Formula	Symmetry	Theory	G-modulus [GPa]	Young's modulus (Y) [GPa]
Ca5Ir3O12	P-62m	r²SCAN	72	183
LaNiBi	F-43m	r²SCAN	40	103